Computed values

compound, case, method, shortest nonbonded distance from adsorbate O to surface B [Å]
W(CO)6 on a single free h-BN sheet, molecularly adsorbed at 0.74 per nm², r2SCAN+rVV10, 3.21